First-principles data

Crystal, Symmetry, System, Method, Remark, Formation energy with Fermi level in mid gap [eV], Most stable charge with Fermi level in mid gap [e]
o-HfO2, "Pca21, no. 29", "interstitial potassium, Δμi = 0 for all elements, relative to the elemental phases", r2SCAN with HSE06 band edges, a lower state may be missing; not checked against measurements, 6.05, 1